DFT results

Task: estimate the r2SCAN+rVV10 result for α-quartz SiO2(10-10) with 7.6 vicinal silanols per nm², after adsorbing 0.8 HCl per nm² (cell area 1.31 nm²).
Answer: shift of the vacuum level from the unmodified surface (against the potential deep in the slab) 0.15 eV

Task: estimate the r2SCAN+rVV10 result for initially bare diamond(100), with symmetric dimers (2×1), after adsorbing 1.0 HCl per nm² (cell area 1.01 nm²) (remark: from a provisional projection; r2SCAN+rVV10's magnetism here may be an artefact).
Answer: mean ICOHP of the intact back bonds to C before the modification (surface C bonded to 1 Cl of the added atoms) -12.84 eV and mean ICOHP of the intact back bonds to C after the modification (surface C bonded to 1 Cl of the added atoms) -10.24 eV

Q: What does r2SCAN ΔSCF give for a pair made of Ba substituting for Hf and the H interstitial in monoclinic hafnium dioxide (space group No. 14) (charge -3, on the O site with 3 Hf at 2.04 to 2.14 Å, atom: Hf with 7 O at 1.96 to 2.33 Å and 1 H at 2.03 Å, 2.0 Å from the defect) (remark: such values missed their lab check, which had only other elements; the frozen core may make Hf's shifts 10 to 20% too large)?
A: The core-level Hf 4f binding-energy shift (relative to the perfect crystal) is -1.04 eV, the initial-state part of the Hf 4f shift (relative to the perfect crystal) is -0.90 eV and the final-state (screening) part of the Hf 4f shift (relative to the perfect crystal) is -0.14 eV.

Q: What does r2SCAN+rVV10 give for rs-AlN with 25 cation% Mg and 25 cation% Ge (0 GPa, Al24Mg12Ge12N48 quasirandom supercell, single configuration)?
A: The effective coordination number of N is 5.8 and the mean bond length of N is 2.054 Å.

Task: estimate the PBEsol on rescaled r2SCAN geometries result for cleavage fracture on (111) planes in RuTi (space group No. 221) (cleavage between adjacent Ti and Ru planes spaced 0.89 Å apart) (remark: not checked against measurements; may be of another magnetic state).
Answer: relaxed work of separation (both faces together, in the 1×1 cell) 6.37 J/m², rigid work of separation (both faces together, unrelaxed) 6.82 J/m² and peak traction (in rigid separation, estimated at r2SCAN's peak opening) 39.0 GPa

Q: What does harmonic transition-state theory on optB88-vdW//rev-vdW-DF2 give for the reaction Rh(CH2CHCHCH2)(Cp)* + O* → Rh(cyclo[CCHCHCHCH])(CH2CHCHCH2)* + OH* on Rh(100) (remark: the same calculation in rev-vdW-DF2 missed its lab check on barriers; an adsorbate's ring lies on the surface, and has nearly left its metal; a lower path, on which other bonds change too, may exist)?
A: The log10 of the forward rate constant in s⁻¹ (200 °C, per site at unit coverages) is -5.0, the log10 of the forward rate constant in s⁻¹ (300 °C, per site at unit coverages) is -1.9, the log10 of the forward rate constant in s⁻¹ (400 °C, per site at unit coverages) is 0.2 and the log10 of the backward rate constant in s⁻¹ (300 °C, per site at unit coverages) is -8.2.

Q: What does r2SCAN+rVV10 give for an antiparallel bilayer of H-WTe2 on HfS2 in AbC AcA stacking (sites lettered from the bottom, anions in capitals, strained to a common lattice) (remark: not checked against measurements; rough, as the gap is nearly or fully closed)?
A: The computed band gap is 0.01 eV.

Q: What does DFT-r2SCAN give for a pair made of a substitutional Bi impurity and a native Si interstitial in Si (elemental silicon) (total magnetization (μB): 1 for q = 0, 0 for q = -1) (remark: it has rearranged away from the named sites; such values missed their lab check)?
A: The relaxation energy (charge 0, from the geometry of charge -1) is 0.03 eV, the Huang Rhys factor (charge 0, from the geometry of charge -1) is 1.6, the effective phonon energy (charge 0, along the 0/-1 configuration coordinate) is 19 meV, the relaxation energy (charge -1, from the geometry of charge 0) is 0.03 eV, the Huang Rhys factor (charge -1, from the geometry of charge 0) is 1.5 and the effective phonon energy (charge -1, along the 0/-1 configuration coordinate) is 19 meV.

Q: What does ωB97X-D3(BJ) give for the gas-phase HfI4···Ga(CH3)3 adduct formed prior to ligand exchange to Hf(CH3)I3 and Ga(CH3)2I (multiplicity = 1)?
A: The entropy at 298 K and 1 bar relative to the separated reactants is -190.0 J/(mol K), the Hf-Ga distance (additional bond between the two reactants) is 2.79 Å, the Hf-Ga Mayer bond order (additional bond between the two reactants) is 0.19, the Hf-C distance (additional bond between the two reactants) is 2.66 Å, the Hf-C Mayer bond order (additional bond between the two reactants) is 0.34 and the total Hirshfeld charge on the first reactant's atoms is -0.10 e.

Task: estimate the DFT-r2SCAN result for a pair made of F substituting for O and Si substituting for In in cubic indium sesquioxide (charge +2, C1 symmetry, local vibrational mode: the 3rd highest of 5) (remark: its lab check passed, but had no case like this).
Answer: harmonic wavenumber 745 cm-1 and harmonic wavenumber (³⁰Si in place of ²⁸Si at the defect's Si) 737 cm-1

Task: estimate the HSE06 on r2SCAN geometries result for a Zn atom (bonded to 4 O at 1.89 to 2.05 Å) in amorphous In-Ga-Zn-O (In:Ga:Zn = 2:1:2) (pristine, quenched model 6) (remark: such values missed their lab check; a learned potential made the glass).
Answer: quadrupole coupling C_Q of ⁶⁷Zn -26.8 MHz

Q: What does r2SCAN with HSE06 band edges give for Sr on Al's site in CuAu-ordered GaAlAs2 (space group P-4m2) (an ordered alloy, with the pure elements as reservoirs) (remark: not converged with the cell's size; not checked against measurements)?
A: The formation energy with Fermi level in mid gap is 1.35 eV and the most stable charge with Fermi level in mid gap is -1 e.

Q: What does rev-vdW-DF2 give for an ordered monolayer of the alkyne C12H5F17 (R-C≡CH → RCC* + ½ H2, R = 1H,1H,2H,2H-perfluorodecyl) on bare RuAl(110) (2.28 molecules per nm², 2 per cell) (remark: not checked against measurements; r2SCAN+rVV10's magnetism here may be an artefact)?
A: The reaction energy per molecule (from the uncoated surface and the gas, negative if favourable) is -2.80 eV, the reaction energy per area (from the uncoated surface and the gas, negative if favourable) is -6.4 eV/nm² and the work function of the uncoated surface is 4.95 eV.

Task: estimate the HSE06 ΔSCF result for a Si atom (bonded to 3 O at 1.63 to 1.73 Å; 1.4 Å from the defect's centre; 0.9 Å into the amorphous SiO2 from the SiO2/HfO2 interface nearest the channel's upper face) at an O vacancy (charge 0; 1.0 Å into the amorphous SiO2 from the SiO2/HfO2 interface nearest the channel's upper face) in a stack of HfO2/SiO2 on Si(110) (remark: atoms' shifts narrowly missed their lab check; one small model of the interface; the frozen core made Si's shifts 12% too large in test molecules).
Answer: core-level Si 2p binding-energy shift (relative to the same atom without the defect) -1.29 eV

Q: What does DFT-r2SCAN give for the recoil ejection of Si(OH)2 from the surface of Si0.5Ge0.5(100)-(2 × 1) with singly H-capped dimer atoms and 13.1 × 10¹⁴ cm⁻² of added O (surface-normal impulse toward the vacuum on all of Si(OH)2, linked to the slab by 2 Si–O bonds, its Si located 1.80 Å below the uppermost atom, 1.22 nm² cell at 0 K)?
A: The mean length of its Si-O bonds to the surface (before the kick) is 1.62 Å, the mean Si-O bond length within the group (before the kick) is 1.63 Å, the mean O-H bond length within the group (before the kick) is 0.96 Å, the total Bader charge of the group (before the kick) is 1.64 e and the mean Bader charge of the O bonded to it (before the kick) is -1.53 e.

Q: What does DFT-r2SCAN give for Mo substituting for Si at the Si core of a 90° Shockley partial in SiC (carborundum) (space group No. 216) (Burgers vector 1/6⟨112⟩, line along ⟨110⟩, glide plane (111), core structure: glide set, with the double-period reconstruction, one defect per 12.3 Å of line) (remark: this method missed its lab check in Si)?
A: The binding energy to the dislocation (positive if they attract, charge +1) is 1.04 eV and the binding energy to the dislocation (positive if they attract, charge 0) is 1.08 eV.